{"formula": "initially clean Cu(100) with 7.9 Cl atoms added per nm²", "case": "recoil ejection of CuCl from the surface, kick along the outward normal to the group CuCl as a whole with ligands that it shared with its neighbours, which has 8 Cu-Cu, 1 Cu-Cl and 3 Cl-Cu bonds to the surface and whose Cu lies 1.66 Å below the highest atom, 1.01 nm² cell at 0 K", "xc": "r2SCAN", "average Cu–Cu bond distance to the substrate before the kick [angstrom]": 2.53, "Cu–Cl bond length to the surface before the recoil [angstrom]": 2.44, "pre-kick mean Cl-Cu bond length to the surface [angstrom]": 2.44, "d(Cu-Cl) within the group, prior to the kick [angstrom]": 2.44, "Σq_Bader of the group before the kick [e]": -0.28, "q(Cu) of the kicked atom (Bader partitioning, before recoil) [e]": 0.25}